Computed values

r2SCAN run on Sr2Cd15Sn2 (R-3m), (01-12) surface finished: work function Φ = 3.8 eV
G₀W₀@r²SCAN run on Tl3IrCl6 (P21/c) finished: onset of fast impact ionization (II) by conduction electrons in one-shot GW = 8.01 eV, calculated G0W0 quasiparticle gap used in the ionisation rate calculation = 3.22 eV, G0W0 onset of fast hole-initiated impact ionisation = 6.3 eV, hot-electron lifetime 15 eV above the conduction band edge (G0W0) = 0.98 fs
r²SCAN+rVV10 run on Sc3NCl3 (R-3) finished: ω_p,min over all directions = 0.29 eV, free-carrier plasma frequency along the direction where it is highest = 2.31 eV, plasma frequency along the a axis = 2.31 eV, b-axis plasma energy ħω_p = 2.31 eV, c-axis plasma frequency = 0.29 eV, r.m.s. velocity on the Fermi surface = 2.81 10⁵ m/s
r²SCAN, for the best-conducting or the mean polarisation run on Sb3SiSe6 (R3), wavelength: 1400, thickness: 10 (remark: above a zero of ε1 at 0.44 eV that is too damped to count) finished: E_pl of the lowest plasmon mode (best-conducting or average polarization) = 17.61 eV
r2SCAN run on TmTaB4 (Pbam), (110) surface finished: surface formation energy = 2.7 J m⁻²
r2SCAN run on Lu4Ru7Ge6 (Im-3m) finished: net magnetic moment μ = 0.0 μ_B/atom
r²SCAN+U run on Gd3CuO6 (P-1) finished: calculated direct gap E_g^dir = 1.26 eV, calculated band gap in the presence of spin-orbit coupling = 0.88 eV
anisotropic Eliashberg theory in r²SCAN run on Pb2La4I2Cl (P-3m1) finished: Tc within anisotropic Migdal-Eliashberg theory at the r2SCAN level = 0.0 K